First-principles data

## Ta3NbNi4 (I4mm)
r2SCAN results
polycrystalline shear wave velocity: 2.576 km s⁻¹
Debye temperature from elastic constants: 354.5 K

## Cu$_4$Ge (I4/m)
HSE06 results
density of states within about 0.4 eV of the Fermi energy: 0.200 states/eV per atom

## Al$_2$In$_5$N$_2$P$_5$ (Imm2), neutral V$_{P}$ center (site 5 of 5), supercell size: 28 atoms, reference: pure elements
PBEsol results
formation energy E$_f$: 1.84 eV

## AuCuSn$_2$ (10$\bar{1}$0) surface (P$\bar{3}$m1), d$_{slab}$ = 11.0 Å
HSE06 results
vacuum work function: 4.40 eV

## Cl$_6$IrMgRb (P312), neutral V$_{Cl}$ center, calculated in a cell of 27 atoms
HSE06 results
calculated largest spacing between adjacent energy levels near the Fermi level: 2.834 eV
calculated electronic gap between occupied and empty levels: 2.834 eV
net spin magnetic moment per cell: 1 μB
highest spin moment of any atom: 0.648 μB

## Ag2Co2TeO6 (C2/m)
r2SCAN+rVV10 results
highest spin moment of any atom: 2.668 μB

## Al$_3$As$_3$InSb (010) surface (Cm), d$_{slab}$ = 4.2 Å
HISS results
CBM depth below vacuum: 3.50 eV

## CNb$_2$Se$_2$ (P$\bar{3}$m1), 2D sheet, 2-layer
vdW-DF-C09 results
calculated energy gap: 0.00 eV

## Co$_2$MgNb (110) surface (P4/mmm), d$_{slab}$ = 6.4 Å
r2SCAN results
remark: doubtful: it includes the strain energy of another functional's geometry
surface energy γ: 2.10 J/m²

## Nb2FePd (P4/mmm), (110) surface, 4.0 Å film
r2SCAN results
surface energy γ: 2.23 J/m²

## Ca$_3$Pd$_2$Sn$_3$ (010) surface (C2/m), d$_{slab}$ = 9.2 Å
PBEsol results
density of states within about 0.2 eV of the Fermi energy: 0.531 states/eV per atom

## In4Se3S, neutral In vacancy (site 3 of 8) in a sheet, 32-atom cell, from the pure elements
MACE-MPA-0 (machine-learned potential) results
remark: doubtful: the cells may differ in a second way, such as a distortion that only some of them made, so their differences needn't come from the stated change
formation energy E$_f$: 2.07 eV